First-principles data

At the r2SCAN level, a (1 1 1) slab of TaRhBa2O6 [No. 225] shows a r²SCAN adsorption energy E_ads of molecularly adsorbed CH4 of -0.13 eV.

At the r2SCAN level, a (1 1 0) slab of OsZrTe [No. 216] shows a r²SCAN adsorption energy E_ads of molecularly adsorbed CH4 of -0.25 eV.